AuAl2 (Fm-3m), C on Al's site / r2SCAN + defect scattering theory (remark: not checked against measurements; spin-orbit coupling would change it) / residual resistivity in the dilute limit: 4.98 μΩ cm per at.%
ZrAl₃ (I4/mmm), Ni-for-Al substitution, the 4d Al site, D023 structure / r2SCAN + defect scattering theory (remark: not checked against measurements) / residual resistivity in the dilute limit (averaged over directions): 18.8 μΩ cm per at.% / residual resistivity in the dilute limit (along a): 12.7 μΩ cm per at.% / residual resistivity in the dilute limit (along c): 31.1 μΩ cm per at.%